Simulation summary

We ran DFT (r2SCAN) on Bi1 Cd1 Sb1 Zn2 (space group P-3m1, no. 164) and found that its unit-cell edge length a is 4.361 Å, its unit cell dimension c is 15.22 Å, its ρ_calc is 7.605 g/cm3, its average nearest-neighbor distance ⟨dNN⟩ is 2.811 Å, its shortest Cd–neighbor distance in the first coordination shell is 3.093 Å and its distance from cadmium to the furthest atom in its first coordination sphere is 3.132 Å.
We ran DFT (PBEsol) on sulvanite Cu3VS4 (space group P-43m) and found that its unit-cell edge length a is 5.335 Å, its ρ_calc is 4.043 g/cm3 and its average nearest-neighbor distance ⟨dNN⟩ is 2.235 Å. Measurements on it find a = 5.398 Å (cubic) and a density of 3.92 g/cm³ (sulvanite, calculated from unit cell, X-ray).
We ran hybrid DFT (HSE06) on ordered Rb0.75K0.25Na0.5Li0.5Te (space group Fmm2, no. 42) and found that its unit-cell edge length a is 10.12 Å, its b-axis length is 10.12 Å, its unit cell dimension c is 16.27 Å, its ρ_calc is 3.451 g/cm3 and its average nearest-neighbor distance ⟨dNN⟩ is 3.243 Å.
We ran DFT (r2SCAN) on Cu1 O1 Sc3 (space group Cmcm, no. 63) (P = 1.5 GPa) and found that its unit-cell edge length a is 3.285 Å, its b-axis length is 11.25 Å, its unit cell dimension c is 8.629 Å, its ρ_calc is 4.465 g/cm3, its average nearest-neighbor distance ⟨dNN⟩ is 2.341 Å and its shortest Cu–neighbor distance in the first coordination shell is 2.692 Å.
We ran DFT (r2SCAN) on Cl1 Na1 (space group R3m, no. 160) (biaxially strained by +1.5% in the (11-20) plane) and found that its unit-cell edge length a is 4.436 Å, its unit cell dimension c is 42.06 Å, its ρ_calc is 1.655 g/cm3, its average nearest-neighbor distance ⟨dNN⟩ is 2.668 Å, its shortest Cl–neighbor distance in the first coordination shell is 2.663 Å and its distance from chlorine to the furthest atom in its first coordination sphere is 2.690 Å. As measured, unstrained Cl1 Na1 (halite, Fm-3m) has a density of 2.163 g/cm³ (at STP).
When Co3 Ge1 Si2 Ti3 (space group P-6, no. 174) (under uniaxial strain of +3% in the [0001] direction) is calculated with DFT (r2SCAN), the unit-cell edge length a is 5.983 Å, the unit cell dimension c is 3.806 Å, the ρ_calc is 6.322 g/cm3, the average nearest-neighbor distance ⟨dNN⟩ is 2.406 Å, the shortest Si–neighbor distance in the first coordination shell is 2.296 Å and the distance from silicon to the furthest atom in its first coordination sphere is 2.622 Å.
When In2 N1 Zr6 (space group P4/mmm, no. 123) is calculated with DFT (r2SCAN), the unit-cell edge length a is 4.492 Å, the unit cell dimension c is 8.991 Å, the ρ_calc is 7.239 g/cm3, the average nearest-neighbor distance ⟨dNN⟩ is 2.663 Å, the shortest Zr–neighbor distance in the first coordination shell is 2.246 Å and the distance from zirconium to the furthest atom in its first coordination sphere is 3.177 Å.
When Ag10AlCd (space group C2/m) (-1.5% biaxial strain in the (010) plane) is calculated with DFT (r2SCAN), the unit-cell edge length a is 9.517 Å, the b-axis length is 8.907 Å, the unit cell dimension c is 4.922 Å, the ρ_calc is 9.863 g/cm3, the average nearest-neighbor distance ⟨dNN⟩ is 2.837 Å and the shortest Cd–neighbor distance in the first coordination shell is 2.894 Å.
We ran DFT (r2SCAN) on Cu1 La1 Pd1 Zn1 (space group R3m, no. 160) (biaxially strained by -1.5% in the (0001) plane) and found that its unit-cell edge length a is 4.294 Å, its unit cell dimension c is 14.87 Å, its ρ_calc is 7.853 g/cm3, its average nearest-neighbor distance ⟨dNN⟩ is 2.655 Å, its shortest Pd–neighbor distance in the first coordination shell is 2.563 Å and its distance from palladium to the furthest atom in its first coordination sphere is 3.116 Å.
When Br6 Nb1 V1 (space group Fm-3m, no. 225) (P = 1 GPa) is calculated with DFT (r2SCAN), the unit-cell edge length a is 10.27 Å, the ρ_calc is 3.825 g/cm3, the average nearest-neighbor distance ⟨dNN⟩ is 2.551 Å, the shortest V–neighbor distance in the first coordination shell is 2.587 Å, the distance from vanadium to the furthest atom in its first coordination sphere is 2.587 Å and the volume change is -2.685 %.
We ran DFT (r2SCAN) on Ag3 Cu2 In2 Ni1 (space group R3m, no. 160) (P = 15 GPa) and found that its unit-cell edge length a is 4.332 Å, its unit cell dimension c is 21.34 Å, its ρ_calc is 10.62 g/cm3, its average nearest-neighbor distance ⟨dNN⟩ is 2.549 Å, its shortest Ag–neighbor distance in the first coordination shell is 2.608 Å and its distance from silver to the furthest atom in its first coordination sphere is 3.126 Å.
When Au2 Si2 U1 (space group P4/nmm, no. 129) is calculated with DFT (PBEsol) (remark: not the ground state), the unit-cell edge length a is 4.315 Å, the unit cell dimension c is 9.761 Å, the ρ_calc is 12.57 g/cm3 and the average nearest-neighbor distance ⟨dNN⟩ is 2.590 Å.
We ran DFT (r2SCAN) on Hf4 Mg1 N5 (space group I4/m, no. 87) (under uniaxial strain of -0.75% in the [001] direction) and found that its unit-cell edge length a is 7.101 Å, its unit cell dimension c is 4.436 Å, its ρ_calc is 12.00 g/cm3, its average nearest-neighbor distance ⟨dNN⟩ is 2.219 Å, its shortest Mg–neighbor distance in the first coordination shell is 2.218 Å and its distance from magnesium to the furthest atom in its first coordination sphere is 2.225 Å.
We ran r2SCAN+D3(BJ) on Se2 Ti1 (space group P6_3mc, no. 186) (biaxially strained by +1.6% in the (0001) plane) and found that its unit-cell edge length a is 3.593 Å, its unit cell dimension c is 12.17 Å, its ρ_calc is 5.024 g/cm3, its average nearest-neighbor distance ⟨dNN⟩ is 2.559 Å, its shortest Ti–neighbor distance in the first coordination shell is 2.557 Å and its distance from titanium to the furthest atom in its first coordination sphere is 2.562 Å. In experiments on unstrained Se2 Ti1 (hexagonal, P-3m1), the density is 5.26 g/cm³.
When Co2 La2 Mg1 (space group Cmmm, no. 65) (under uniaxial strain of -2.4% in the [001] direction) is calculated with DFT (PBEsol), the unit-cell edge length a is 3.890 Å, the b-axis length is 14.71 Å, the unit cell dimension c is 3.942 Å, the ρ_calc is 6.182 g/cm3, the average nearest-neighbor distance ⟨dNN⟩ is 2.707 Å and the shortest Mg–neighbor distance in the first coordination shell is 3.086 Å.
We ran hybrid DFT (HSE06) on Te2SeSO8 (space group Cm) (-1.6% uniaxial strain along [100]) and found that its unit-cell edge length a is 12.94 Å, its b-axis length is 6.641 Å, its unit cell dimension c is 4.517 Å, its ρ_calc is 4.446 g/cm3, its average nearest-neighbor distance ⟨dNN⟩ is 1.703 Å and its shortest O–neighbor distance in the first coordination shell is 1.504 Å.